Relaxed structures from a DFT study of C on B's site next to S on N's site in BN (F-43m)

They can include metastable forms, forms that only their symmetry keeps from distorting, and reference structures, such as a clean host or a free molecule. Many lattices were held, and may come from another functional. Learned potentials proposed many of the starting structures, and made any amorphous part.

A supercell with the defect (107 B, 1 C, 107 N and 1 S atoms, charge +1, net moment 1 μB), relaxed in HSE06:
216
Lattice="0 10.8294 0 -10.8294 0 0 0 0 10.8294" pbc="T T T"
B -3.628 0 0.003
B -5.42 1.809 0.005
B -7.218 3.611 0.002
B -3.641 3.641 0.006
B 0 3.628 0.003
B -9.019 5.416 0.005
B -5.42 5.421 0.004
B -1.809 5.42 0.005
B -10.822 7.208 0.01
B -7.209 7.209 0.007
B -3.611 7.218 0.002
B -8.981 8.981 0.029
B -5.416 9.019 0.005
B -7.208 10.822 0.01
B -1.932 1.932 0.11
C -10.585 10.585 0.247
N -9.897 0.843 0.934
N -6.316 0.901 0.907
N -2.74 0.913 0.934
N -8.128 2.696 0.905
N -4.523 2.714 0.91
N -0.913 2.739 0.934
N -9.926 4.513 0.906
N -6.32 4.511 0.907
N -2.714 4.523 0.91
N -8.116 6.311 0.909
N -4.511 6.32 0.907
N -0.901 6.316 0.907
N -9.912 8.098 0.919
N -6.311 8.116 0.909
N -2.696 8.129 0.905
N -8.098 9.913 0.919
N -4.513 9.926 0.906
N -0.843 9.898 0.934
B -1.803 0.014 1.822
B -7.215 1.801 1.813
B -3.637 1.813 1.832
B -0.014 1.803 1.822
B -9.025 3.607 1.807
B -5.421 3.614 1.812
B -1.813 3.637 1.832
B -10.827 5.416 1.813
B -7.217 5.411 1.811
B -3.614 5.421 1.812
B -9.013 7.203 1.819
B -5.411 7.217 1.811
B -1.801 7.215 1.813
B -7.203 9.013 1.819
B -3.607 9.025 1.807
B -5.416 10.827 1.813
B -10.802 8.981 1.85
B -8.981 10.802 1.851
N -8.107 0.897 2.724
N -4.521 0.903 2.719
N -0.902 0.902 2.713
N -9.926 2.696 2.703
N -6.32 2.707 2.711
N -2.714 2.714 2.718
N -8.122 4.507 2.709
N -4.515 4.515 2.711
N -0.903 4.521 2.719
N -9.922 6.311 2.716
N -6.315 6.315 2.712
N -2.707 6.32 2.711
N -8.114 8.115 2.717
N -4.507 8.123 2.709
N -0.896 8.108 2.724
N -9.912 9.913 2.734
N -6.311 9.923 2.716
N -2.696 9.927 2.703
B -3.611 0.001 3.614
B -9.019 1.801 3.617
B -5.42 1.806 3.617
B -1.81 1.81 3.618
B -7.219 3.61 3.612
B -3.616 3.616 3.617
B 0 3.611 3.614
B -9.021 5.411 3.615
B -5.415 5.415 3.614
B -1.806 5.42 3.617
B -10.824 7.21 3.622
B -7.215 7.215 3.617
B -3.61 7.219 3.612
B -9.013 9.013 3.629
B -5.411 9.021 3.615
B -1.801 9.019 3.617
B -10.822 10.822 3.624
B -7.209 10.825 3.623
N -9.924 0.901 4.516
N -6.317 0.902 4.515
N -2.708 0.903 4.513
N -8.121 2.707 4.512
N -4.516 2.71 4.514
N -0.903 2.709 4.513
N -9.925 4.511 4.512
N -6.318 4.513 4.514
N -2.71 4.516 4.514
N -8.12 6.315 4.517
N -4.512 6.318 4.514
N -0.901 6.317 4.515
N -9.922 8.116 4.521
N -6.315 8.12 4.517
N -2.707 8.121 4.512
N -8.116 9.923 4.521
N -4.511 9.925 4.512
N -0.901 9.924 4.516
B -5.42 -0.001 5.411
B -10.826 1.809 5.412
B -7.215 1.806 5.412
B -3.617 1.808 5.411
B -9.02 3.614 5.411
B -5.416 3.613 5.416
B -1.807 3.617 5.411
B -10.828 5.42 5.411
B -7.218 5.415 5.417
B -3.612 5.416 5.416
B -9.021 7.217 5.421
B -5.415 7.218 5.417
B -1.806 7.215 5.412
B -10.827 9.019 5.416
B -7.217 9.021 5.421
B -3.614 9.02 5.411
B -9.018 10.827 5.416
B -1.808 10.827 5.412
N -8.112 0.903 6.311
N -4.526 0.903 6.305
N -0.903 0.903 6.315
N -9.922 2.714 6.309
N -6.318 2.71 6.316
N -2.711 2.711 6.313
N -8.12 4.515 6.317
N -4.514 4.514 6.318
N -0.902 4.526 6.306
N -9.925 6.32 6.321
N -6.318 6.318 6.319
N -2.71 6.318 6.316
N -8.122 8.123 6.325
N -4.515 8.12 6.317
N -0.903 8.113 6.311
N -9.926 9.926 6.319
N -6.32 9.925 6.32
N -2.714 9.922 6.309
B -7.218 0.001 7.221
B 0 0 7.204
B -9 1.813 7.195
B -5.421 1.808 7.215
B -1.811 1.811 7.2
B -10.826 3.64 7.191
B -7.215 3.616 7.216
B -3.614 3.614 7.218
B -9.02 5.421 7.218
B -5.416 5.416 7.219
B -1.807 5.421 7.215
B -7.219 7.219 7.222
B -3.616 7.215 7.216
B 0 7.218 7.221
B -9.025 9.025 7.225
B -5.421 9.02 7.218
B -1.813 9 7.195
B -3.641 10.826 7.191
N -9.898 0.913 8.093
N -6.319 0.903 8.123
N -2.75 0.898 8.081
N -8.114 2.714 8.118
N -4.519 2.711 8.12
N -0.898 2.75 8.082
N -9.922 4.523 8.118
N -6.318 4.516 8.122
N -2.711 4.519 8.12
N -8.121 6.32 8.125
N -4.516 6.318 8.122
N -0.903 6.319 8.123
N -9.926 8.129 8.136
N -6.32 8.121 8.125
N -2.714 8.114 8.118
N -8.128 9.927 8.135
N -4.523 9.922 8.118
N -0.913 9.898 8.093
B -10.722 1.931 8.901
B -1.932 10.722 8.9
B -9.01 0.014 9.029
B -7.213 1.811 9.021
B -3.632 1.811 9.021
B -9 3.637 9.019
B -5.421 3.617 9.024
B -1.811 3.632 9.021
B -10.826 5.42 9.023
B -7.215 5.42 9.026
B -3.617 5.421 9.024
B -9.019 7.215 9.031
B -5.42 7.215 9.026
B -1.81 7.213 9.021
B -7.215 9.019 9.031
B -3.637 9 9.019
B -0.014 9.01 9.028
B -5.42 10.827 9.023
N -8.118 0.902 9.93
N -4.517 0.904 9.928
S -0.908 0.907 9.925
N -9.898 2.739 9.919
N -6.319 2.709 9.929
N -2.751 2.751 9.934
N -8.112 4.521 9.929
N -4.526 4.527 9.929
N -0.903 4.517 9.928
N -9.924 6.316 9.931
N -6.317 6.317 9.93
N -2.709 6.319 9.929
N -8.107 8.108 9.935
N -4.521 8.113 9.929
N -0.902 8.119 9.93
N -6.316 9.924 9.931
N -2.739 9.898 9.919
N -9.897 9.898 9.989
B -9.01 1.803 10.818
B -1.803 9.01 10.818
